Relaxed structures from a DFT study of these cases:
- a 2-atom Nb cluster on W(110), with half a layer of O in threefold hollows (2×1)
- a single Nb adatom on W(110), with half a layer of O in threefold hollows (2×1)
- a 3-atom Nb cluster on W(110), with half a layer of O in threefold hollows (2×1)

They can include metastable forms and reference structures, such as a clean host or a free molecule. Learned potentials proposed many of the starting structures, and made any amorphous part.

A slab (NbO8W64), relaxed in r2SCAN+rVV10 with the first 32 atoms held:
73
Lattice="10.9511 0 0 -3.6504 10.3248 0 0 0 26.4" pbc="T T F"
W 0.913 1.291 2
W 3.65 1.291 2
W 6.388 1.291 2
W 9.126 1.291 2
W 0 3.872 2
W 2.738 3.872 2
W 5.476 3.872 2
W 8.213 3.872 2
W -0.913 6.453 2
W 1.825 6.453 2
W 4.563 6.453 2
W 7.301 6.453 2
W -1.825 9.034 2
W 0.913 9.034 2
W 3.65 9.034 2
W 6.388 9.034 2
W 0 0 4.235
W 2.738 0 4.235
W 5.476 0 4.235
W 8.213 0 4.235
W -0.913 2.581 4.235
W 1.825 2.581 4.235
W 4.563 2.581 4.235
W 7.301 2.581 4.235
W -1.825 5.162 4.235
W 0.913 5.162 4.235
W 3.65 5.162 4.235
W 6.388 5.162 4.235
W -2.738 7.744 4.235
W 0 7.744 4.235
W 2.738 7.744 4.235
W 5.476 7.744 4.235
W 3.647 1.309 6.443
W 7.277 6.419 6.419
W 0.916 1.301 6.473
W 6.393 1.297 6.503
W 9.132 1.287 6.473
W -0.019 3.882 6.501
W 2.721 3.886 6.468
W 5.474 3.874 6.497
W 8.215 3.868 6.474
W -0.927 6.456 6.508
W 1.794 6.477 6.473
W 4.547 6.455 6.491
W 0.881 9.05 6.483
W 3.645 9.041 6.499
W 6.378 9.038 6.455
W -1.826 9.061 6.476
W 8.086 7.727 8.548
W 5.396 0.114 8.643
W 1.86 2.574 8.627
W 2.708 0.033 8.682
W -0.915 2.616 8.674
W 7.358 2.556 8.721
W 4.487 2.666 8.663
W 6.425 5.113 8.702
W 0.943 5.198 8.719
W 3.571 5.259 8.661
W 9.061 5.268 8.706
W 5.468 7.685 8.705
W 2.64 7.83 8.663
W 4.574 10.281 8.699
W 10.874 0.027 8.79
W -0.009 7.781 8.823
O 0.512 3.503 9.832
O 6.845 0.892 9.853
O 5.917 3.468 9.859
O -0.43 6.048 9.933
O 4.996 6.035 9.86
O 4.082 8.631 9.855
O -0.35 9.101 10.412
Nb -2.259 8.944 10.72
O 7.28 10.193 10.753

A slab (NbO8W64), relaxed in RPBE with the first 32 atoms held:
73
Lattice="10.9511 0 0 -3.6504 10.3248 0 0 0 26.4" pbc="T T F"
W 0.913 1.291 2
W 3.65 1.291 2
W 6.388 1.291 2
W 9.126 1.291 2
W 0 3.872 2
W 2.738 3.872 2
W 5.476 3.872 2
W 8.213 3.872 2
W -0.913 6.453 2
W 1.825 6.453 2
W 4.563 6.453 2
W 7.301 6.453 2
W -1.825 9.034 2
W 0.913 9.034 2
W 3.65 9.034 2
W 6.388 9.034 2
W 0 0 4.235
W 2.738 0 4.235
W 5.476 0 4.235
W 8.213 0 4.235
W -0.913 2.581 4.235
W 1.825 2.581 4.235
W 4.563 2.581 4.235
W 7.301 2.581 4.235
W -1.825 5.162 4.235
W 0.913 5.162 4.235
W 3.65 5.162 4.235
W 6.388 5.162 4.235
W -2.738 7.744 4.235
W 0 7.744 4.235
W 2.738 7.744 4.235
W 5.476 7.744 4.235
W 0.914 1.3 6.519
W 3.647 1.308 6.487
W 6.393 1.296 6.549
W 9.131 1.288 6.521
W 2.721 3.888 6.512
W 5.474 3.874 6.544
W 8.212 3.869 6.518
W 7.278 6.424 6.464
W 1.792 6.476 6.52
W 4.548 6.455 6.538
W 0.881 9.049 6.527
W 3.645 9.041 6.547
W 6.378 9.04 6.502
W -1.828 9.061 6.523
W -0.019 3.882 6.55
W -0.927 6.457 6.558
W 8.087 7.731 8.636
W 5.393 0.119 8.729
W 1.855 2.58 8.708
W 4.486 2.671 8.748
W 3.568 5.264 8.746
W 2.632 7.834 8.748
W 2.699 0.042 8.77
W -0.917 2.62 8.759
W 7.351 2.565 8.804
W 6.417 5.122 8.788
W 0.932 5.205 8.811
W 9.061 5.267 8.791
W 5.457 7.693 8.793
W 4.566 10.288 8.783
W 10.874 0.027 8.884
W -0.02 7.795 8.926
O 6.847 0.901 9.975
O 0.517 3.496 9.962
O 5.919 3.475 9.984
O 4.994 6.039 9.987
O 4.074 8.635 9.98
O -0.433 6.055 10.069
O -0.35 9.133 10.559
Nb -2.272 8.949 10.85
O 7.268 10.209 10.889

A slab (NbO8W64), relaxed in PBEsol with the first 32 atoms held:
73
Lattice="10.9511 0 0 -3.6504 10.3248 0 0 0 26.4" pbc="T T F"
W 0.913 1.291 2
W 3.65 1.291 2
W 6.388 1.291 2
W 9.126 1.291 2
W 0 3.872 2
W 2.738 3.872 2
W 5.476 3.872 2
W 8.213 3.872 2
W -0.913 6.453 2
W 1.825 6.453 2
W 4.563 6.453 2
W 7.301 6.453 2
W -1.825 9.034 2
W 0.913 9.034 2
W 3.65 9.034 2
W 6.388 9.034 2
W 0 0 4.235
W 2.738 0 4.235
W 5.476 0 4.235
W 8.213 0 4.235
W -0.913 2.581 4.235
W 1.825 2.581 4.235
W 4.563 2.581 4.235
W 7.301 2.581 4.235
W -1.825 5.162 4.235
W 0.913 5.162 4.235
W 3.65 5.162 4.235
W 6.388 5.162 4.235
W -2.738 7.744 4.235
W 0 7.744 4.235
W 2.738 7.744 4.235
W 5.476 7.744 4.235
W 3.648 1.309 6.433
W 7.276 6.42 6.41
W 6.378 9.038 6.446
W 0.913 1.3 6.461
W 6.391 1.297 6.488
W 9.13 1.288 6.461
W -0.021 3.882 6.487
W 2.721 3.888 6.457
W 5.472 3.875 6.483
W 8.213 3.869 6.462
W -0.929 6.457 6.494
W 1.792 6.477 6.46
W 4.547 6.456 6.477
W 0.88 9.05 6.471
W 3.643 9.041 6.485
W -1.827 9.062 6.463
W 8.088 7.725 8.533
W 5.398 0.12 8.625
W 1.854 2.58 8.602
W 4.489 2.672 8.64
W 3.573 5.266 8.641
W 2.636 7.833 8.639
W 2.698 0.04 8.657
W -0.915 2.62 8.65
W 7.349 2.557 8.692
W 6.417 5.116 8.678
W 0.934 5.198 8.692
W 9.062 5.266 8.681
W 5.456 7.686 8.683
W 4.565 10.279 8.671
W 10.871 0.027 8.765
W -0.019 7.785 8.799
O 6.85 0.895 9.83
O 0.514 3.505 9.809
O 5.925 3.469 9.835
O 5.003 6.034 9.843
O 4.079 8.63 9.833
O -0.428 6.052 9.907
O -0.338 9.126 10.369
Nb -2.246 8.963 10.684
O 7.296 10.204 10.725

A slab (Nb2O8W64), relaxed in r2SCAN+rVV10 with the first 32 atoms held:
74
Lattice="10.9511 0 0 -3.6504 10.3248 0 0 0 26.4" pbc="T T F"
W 0.913 1.291 2
W 3.65 1.291 2
W 6.388 1.291 2
W 9.126 1.291 2
W 0 3.872 2
W 2.738 3.872 2
W 5.476 3.872 2
W 8.213 3.872 2
W -0.913 6.453 2
W 1.825 6.453 2
W 4.563 6.453 2
W 7.301 6.453 2
W -1.825 9.034 2
W 0.913 9.034 2
W 3.65 9.034 2
W 6.388 9.034 2
W 0 0 4.235
W 2.738 0 4.235
W 5.476 0 4.235
W 8.213 0 4.235
W -0.913 2.581 4.235
W 1.825 2.581 4.235
W 4.563 2.581 4.235
W 7.301 2.581 4.235
W -1.825 5.162 4.235
W 0.913 5.162 4.235
W 3.65 5.162 4.235
W 6.388 5.162 4.235
W -2.738 7.744 4.235
W 0 7.744 4.235
W 2.738 7.744 4.235
W 5.476 7.744 4.235
W 3.65 1.312 6.434
W 0.9 1.306 6.471
W 6.393 1.292 6.498
W 9.135 1.276 6.472
W -0.035 3.89 6.497
W 2.714 3.893 6.466
W 5.474 3.877 6.49
W 8.21 3.855 6.455
W 7.311 6.434 6.46
W -0.929 6.463 6.488
W 1.8 6.482 6.468
W 4.559 6.457 6.493
W 3.656 9.04 6.503
W 6.393 9.02 6.46
W -1.849 9.053 6.472
W 0.907 9.06 6.457
W 2.746 0.083 8.614
W 1.849 2.611 8.631
W 5.387 0.068 8.673
W 7.335 2.501 8.7
W 10.022 2.595 8.664
W 4.473 2.656 8.652
W 6.412 5.081 8.692
W 0.917 5.228 8.713
W 3.556 5.269 8.66
W 5.512 7.679 8.704
W -2.735 7.758 8.706
W -0.011 7.803 8.71
W 2.639 7.814 8.685
W 4.584 10.249 8.703
W 10.892 0.012 8.797
W 9.011 5.164 8.752
O 5.923 3.442 9.845
O 0.498 3.521 9.834
O 5.005 6.014 9.843
O 6.838 0.86 9.857
O 4.104 8.597 9.863
O 9.18 4.974 10.718
O 0.032 0.046 10.752
Nb -0.986 6.665 10.922
Nb -2.013 9.391 10.862
O -1.37 8.085 12.134

A slab (Nb2O8W64), relaxed in RPBE with the first 32 atoms held:
74
Lattice="10.9511 0 0 -3.6504 10.3248 0 0 0 26.4" pbc="T T F"
W 0.913 1.291 2
W 3.65 1.291 2
W 6.388 1.291 2
W 9.126 1.291 2
W 0 3.872 2
W 2.738 3.872 2
W 5.476 3.872 2
W 8.213 3.872 2
W -0.913 6.453 2
W 1.825 6.453 2
W 4.563 6.453 2
W 7.301 6.453 2
W -1.825 9.034 2
W 0.913 9.034 2
W 3.65 9.034 2
W 6.388 9.034 2
W 0 0 4.235
W 2.738 0 4.235
W 5.476 0 4.235
W 8.213 0 4.235
W -0.913 2.581 4.235
W 1.825 2.581 4.235
W 4.563 2.581 4.235
W 7.301 2.581 4.235
W -1.825 5.162 4.235
W 0.913 5.162 4.235
W 3.65 5.162 4.235
W 6.388 5.162 4.235
W -2.738 7.744 4.235
W 0 7.744 4.235
W 2.738 7.744 4.235
W 5.476 7.744 4.235
W 0.898 1.303 6.516
W 3.648 1.311 6.477
W 6.393 1.291 6.545
W 9.134 1.276 6.519
W -0.036 3.891 6.545
W 2.713 3.893 6.509
W 5.473 3.876 6.537
W 8.209 3.859 6.503
W 7.311 6.436 6.51
W -0.931 6.464 6.537
W 1.8 6.481 6.512
W 4.559 6.456 6.542
W 6.391 9.022 6.508
W -1.852 9.053 6.52
W 0.905 9.059 6.503
W 3.655 9.04 6.551
W 2.742 0.088 8.698
W 1.84 2.622 8.713
W 10.021 2.599 8.742
W 4.472 2.663 8.737
W 3.555 5.271 8.747
W 5.384 0.074 8.759
W 7.328 2.507 8.786
W 6.401 5.088 8.778
W 0.905 5.242 8.801
W 5.504 7.684 8.79
W -2.738 7.762 8.797
W -0.021 7.812 8.803
W 2.633 7.817 8.772
W 4.577 10.254 8.788
W 10.897 0.008 8.902
W 9.012 5.167 8.862
O 6.84 0.864 9.983
O 5.919 3.445 9.971
O 0.5 3.515 9.965
O 5.003 6.018 9.973
O 4.101 8.601 9.986
O 0.037 0.051 10.885
O 9.119 5.001 10.863
Nb -1.992 9.395 10.984
Nb -0.952 6.657 11.059
O -1.318 8.099 12.279

A slab (Nb2O8W64), relaxed in PBEsol with the first 32 atoms held:
74
Lattice="10.9511 0 0 -3.6504 10.3248 0 0 0 26.4" pbc="T T F"
W 0.913 1.291 2
W 3.65 1.291 2
W 6.388 1.291 2
W 9.126 1.291 2
W 0 3.872 2
W 2.738 3.872 2
W 5.476 3.872 2
W 8.213 3.872 2
W -0.913 6.453 2
W 1.825 6.453 2
W 4.563 6.453 2
W 7.301 6.453 2
W -1.825 9.034 2
W 0.913 9.034 2
W 3.65 9.034 2
W 6.388 9.034 2
W 0 0 4.235
W 2.738 0 4.235
W 5.476 0 4.235
W 8.213 0 4.235
W -0.913 2.581 4.235
W 1.825 2.581 4.235
W 4.563 2.581 4.235
W 7.301 2.581 4.235
W -1.825 5.162 4.235
W 0.913 5.162 4.235
W 3.65 5.162 4.235
W 6.388 5.162 4.235
W -2.738 7.744 4.235
W 0 7.744 4.235
W 2.738 7.744 4.235
W 5.476 7.744 4.235
W 3.65 1.314 6.423
W 8.208 3.854 6.442
W 0.907 9.06 6.447
W 0.898 1.305 6.461
W 6.392 1.291 6.484
W 9.134 1.276 6.462
W -0.037 3.891 6.483
W 2.713 3.895 6.457
W 5.472 3.877 6.477
W 7.311 6.434 6.451
W -0.93 6.464 6.474
W 1.8 6.482 6.454
W 4.558 6.457 6.481
W 3.655 9.04 6.489
W 6.392 9.021 6.451
W -1.853 9.055 6.459
W 2.749 0.086 8.587
W 1.843 2.622 8.606
W 10.028 2.6 8.638
W 4.478 2.664 8.633
W 3.56 5.275 8.643
W 5.39 0.077 8.652
W 7.331 2.503 8.675
W 6.404 5.082 8.667
W 0.908 5.239 8.69
W 9.015 5.162 8.734
W 5.505 7.676 8.679
W -2.731 7.757 8.681
W -0.02 7.814 8.678
W 2.639 7.815 8.662
W 4.58 10.249 8.676
W 10.897 0.008 8.785
O 6.85 0.862 9.833
O 5.93 3.441 9.824
O 0.501 3.522 9.812
O 5.015 6.015 9.828
O 4.109 8.598 9.836
O 0.069 0.032 10.727
O 9.158 4.993 10.694
Nb -1.984 9.359 10.816
Nb -0.94 6.651 10.879
O -1.305 8.079 12.085

A slab (Nb3O8W64), relaxed in r2SCAN+rVV10 with the first 32 atoms held:
75
Lattice="10.9511 0 0 -3.6504 10.3248 0 0 0 26.4" pbc="T T F"
W 0.913 1.291 2
W 3.65 1.291 2
W 6.388 1.291 2
W 9.126 1.291 2
W 0 3.872 2
W 2.738 3.872 2
W 5.476 3.872 2
W 8.213 3.872 2
W -0.913 6.453 2
W 1.825 6.453 2
W 4.563 6.453 2
W 7.301 6.453 2
W -1.825 9.034 2
W 0.913 9.034 2
W 3.65 9.034 2
W 6.388 9.034 2
W 0 0 4.235
W 2.738 0 4.235
W 5.476 0 4.235
W 8.213 0 4.235
W -0.913 2.581 4.235
W 1.825 2.581 4.235
W 4.563 2.581 4.235
W 7.301 2.581 4.235
W -1.825 5.162 4.235
W 0.913 5.162 4.235
W 3.65 5.162 4.235
W 6.388 5.162 4.235
W -2.738 7.744 4.235
W 0 7.744 4.235
W 2.738 7.744 4.235
W 5.476 7.744 4.235
W 1.807 6.447 6.435
W 0.912 9.045 6.412
W 0.897 1.296 6.5
W 3.63 1.302 6.468
W 6.383 1.301 6.469
W 9.122 1.278 6.471
W -0.021 3.875 6.503
W 2.725 3.884 6.469
W 5.471 3.896 6.486
W 8.216 3.875 6.453
W -0.914 6.436 6.472
W 4.565 6.467 6.506
W 7.311 6.451 6.49
W -1.843 9.042 6.48
W 6.364 9.043 6.478
W 3.657 9.06 6.483
W 7.374 2.561 8.6
W -0.002 7.809 8.611
W 2.65 7.803 8.589
W 8.199 7.771 8.615
W 2.726 0 8.656
W 10.906 0.008 8.7
W 5.389 0.058 8.668
W 1.875 2.583 8.724
W 9.976 2.617 8.674
W 4.516 2.654 8.678
W 6.4 5.102 8.708
W 3.569 5.226 8.674
W 0.934 5.182 8.752
W 5.486 7.714 8.761
W 4.522 10.313 8.776
W 9.056 5.229 8.86
O 1.376 0.912 9.857
O 0.436 3.47 9.864
O 5.019 6.012 9.869
O 6.053 3.389 10.02
O 4.093 8.535 10.077
Nb 6.131 1.435 10.751
O -1.676 5.366 10.777
Nb -0.209 6.616 10.851
Nb 2.213 8.766 11.018
O 6.386 0.007 11.993
O 1.085 7.583 11.976

A slab (Nb3O8W64), relaxed in r2SCAN+rVV10 with the first 32 atoms held:
75
Lattice="10.9511 0 0 -3.6504 10.3248 0 0 0 26.4" pbc="T T F"
W 0.913 1.291 2
W 3.65 1.291 2
W 6.388 1.291 2
W 9.126 1.291 2
W 0 3.872 2
W 2.738 3.872 2
W 5.476 3.872 2
W 8.213 3.872 2
W -0.913 6.453 2
W 1.825 6.453 2
W 4.563 6.453 2
W 7.301 6.453 2
W -1.825 9.034 2
W 0.913 9.034 2
W 3.65 9.034 2
W 6.388 9.034 2
W 0 0 4.235
W 2.738 0 4.235
W 5.476 0 4.235
W 8.213 0 4.235
W -0.913 2.581 4.235
W 1.825 2.581 4.235
W 4.563 2.581 4.235
W 7.301 2.581 4.235
W -1.825 5.162 4.235
W 0.913 5.162 4.235
W 3.65 5.162 4.235
W 6.388 5.162 4.235
W -2.738 7.744 4.235
W 0 7.744 4.235
W 2.738 7.744 4.235
W 5.476 7.744 4.235
W 3.665 1.317 6.447
W 4.536 6.441 6.439
W 0.907 1.306 6.486
W 6.391 1.292 6.503
W 9.135 1.284 6.466
W -0.031 3.892 6.502
W 2.713 3.874 6.475
W 5.486 3.872 6.48
W 8.218 3.867 6.474
W 7.313 6.437 6.47
W -0.927 6.473 6.511
W 1.801 6.479 6.466
W 0.901 9.041 6.486
W 3.641 9.035 6.499
W 6.401 9.032 6.47
W -1.85 9.055 6.465
W 2.776 0.09 8.605
W 3.547 5.22 8.565
W 5.484 7.638 8.568
W 5.436 0.046 8.704
W 7.351 2.507 8.705
W 1.853 2.581 8.665
W 10.034 2.59 8.681
W 4.482 2.675 8.676
W 6.336 5.107 8.653
W 0.894 5.206 8.713
W 0.023 7.783 8.676
W 2.713 7.789 8.709
W 4.572 10.294 8.674
W 10.907 0.027 8.758
W 9.019 5.19 8.81
W -2.718 7.767 8.778
O 0.483 3.542 9.848
O 6.862 0.878 9.893
O 5.957 3.479 9.855
O 4.308 8.595 10.046
O 9.048 5 10.776
Nb -1.797 9.515 10.832
Nb 6.217 8.604 10.871
O -3.621 10.278 10.956
Nb -2.384 6.753 11.258
O -1.126 8.015 11.914
O 6.881 7.269 12.081

A slab (Nb3O8W64), relaxed in RPBE with the first 32 atoms held:
75
Lattice="10.9511 0 0 -3.6504 10.3248 0 0 0 26.4" pbc="T T F"
W 0.913 1.291 2
W 3.65 1.291 2
W 6.388 1.291 2
W 9.126 1.291 2
W 0 3.872 2
W 2.738 3.872 2
W 5.476 3.872 2
W 8.213 3.872 2
W -0.913 6.453 2
W 1.825 6.453 2
W 4.563 6.453 2
W 7.301 6.453 2
W -1.825 9.034 2
W 0.913 9.034 2
W 3.65 9.034 2
W 6.388 9.034 2
W 0 0 4.235
W 2.738 0 4.235
W 5.476 0 4.235
W 8.213 0 4.235
W -0.913 2.581 4.235
W 1.825 2.581 4.235
W 4.563 2.581 4.235
W 7.301 2.581 4.235
W -1.825 5.162 4.235
W 0.913 5.162 4.235
W 3.65 5.162 4.235
W 6.388 5.162 4.235
W -2.738 7.744 4.235
W 0 7.744 4.235
W 2.738 7.744 4.235
W 5.476 7.744 4.235
W 3.632 1.302 6.514
W 6.382 1.301 6.515
W 9.12 1.281 6.517
W 2.724 3.883 6.514
W 5.47 3.894 6.529
W 8.215 3.878 6.5
W -0.914 6.438 6.521
W 1.807 6.448 6.481
W 7.309 6.452 6.538
W -1.842 9.041 6.522
W 0.912 9.043 6.46
W 6.363 9.045 6.523
W 3.656 9.058 6.529
W 0.898 1.296 6.551
W -0.018 3.878 6.555
W 4.564 6.467 6.555
W 2.722 0.001 8.741
W 7.367 2.565 8.685
W -0.006 7.808 8.711
W 2.654 7.808 8.675
W 8.194 7.776 8.699
W 10.901 0.01 8.786
W 5.388 0.057 8.761
W 1.867 2.588 8.815
W 4.518 2.649 8.764
W 9.973 2.624 8.758
W 6.387 5.106 8.792
W 0.918 5.192 8.848
W 3.563 5.226 8.757
W 8.169 -0.001 8.873
W 5.481 7.72 8.853
W 9.046 5.232 8.961
O 1.379 0.899 9.987
O 0.436 3.471 9.998
O 5.02 6.015 9.996
O 6.057 3.389 10.154
O 4.096 8.545 10.211
Nb 6.133 1.427 10.876
O -1.741 5.369 10.913
Nb -0.272 6.629 10.983
Nb 2.184 8.748 11.148
O 1.043 7.57 12.132
O 2.692 10.323 12.15

A slab (Nb3O8W64), relaxed in PBEsol with the first 32 atoms held:
75
Lattice="10.9511 0 0 -3.6504 10.3248 0 0 0 26.4" pbc="T T F"
W 0.913 1.291 2
W 3.65 1.291 2
W 6.388 1.291 2
W 9.126 1.291 2
W 0 3.872 2
W 2.738 3.872 2
W 5.476 3.872 2
W 8.213 3.872 2
W -0.913 6.453 2
W 1.825 6.453 2
W 4.563 6.453 2
W 7.301 6.453 2
W -1.825 9.034 2
W 0.913 9.034 2
W 3.65 9.034 2
W 6.388 9.034 2
W 0 0 4.235
W 2.738 0 4.235
W 5.476 0 4.235
W 8.213 0 4.235
W -0.913 2.581 4.235
W 1.825 2.581 4.235
W 4.563 2.581 4.235
W 7.301 2.581 4.235
W -1.825 5.162 4.235
W 0.913 5.162 4.235
W 3.65 5.162 4.235
W 6.388 5.162 4.235
W -2.738 7.744 4.235
W 0 7.744 4.235
W 2.738 7.744 4.235
W 5.476 7.744 4.235
W 8.217 3.877 6.442
W 1.805 6.445 6.42
W 0.914 9.044 6.398
W 0.897 1.297 6.489
W 3.632 1.304 6.458
W 6.382 1.302 6.454
W 9.121 1.279 6.462
W -0.019 3.876 6.489
W 2.725 3.884 6.457
W 5.469 3.895 6.473
W -0.916 6.437 6.459
W 4.566 6.467 6.496
W 7.309 6.452 6.485
W -1.846 9.042 6.469
W 6.363 9.043 6.469
W 3.66 9.061 6.466
W 2.723 0.004 8.628
W 5.39 0.054 8.637
W 7.374 2.563 8.575
W 9.979 2.626 8.649
W -2.747 7.776 8.602
W 0.001 7.816 8.585
W 2.656 7.797 8.558
W 10.905 0.012 8.677
W 1.871 2.585 8.699
W 4.523 2.652 8.658
W 6.39 5.096 8.689
W 0.926 5.183 8.724
W 3.571 5.227 8.653
W 5.481 7.714 8.741
W 9.058 5.233 8.834
W 4.512 10.313 8.756
O 1.378 0.912 9.831
O 0.448 3.474 9.841
O 5.023 6.017 9.852
O 6.059 3.376 9.995
O 4.086 8.543 10.043
Nb 6.157 1.414 10.706
O -1.685 5.379 10.754
Nb -0.227 6.626 10.808
Nb 2.191 8.76 10.97
O 1.061 7.584 11.932
O 2.73 10.312 11.949
